We ran PET-OMAD, Reuss's bound at 300 K (on a structure that the potential relaxed and DFT didn't) on orthorhombic AuGa [Pnma, No. 62] and found that its Reuss bulk modulus at 300 K from a machine-learning interatomic potential is 108 GPa.
We ran a learned potential, Reuss's bound at 300 K, on a structure that the potential relaxed and DFT didn't on monoclinic CeO6Ti2 [C2/m, No. 12] and found that its Reuss bulk modulus at 300 K from a machine-learning interatomic potential is 159.9 GPa.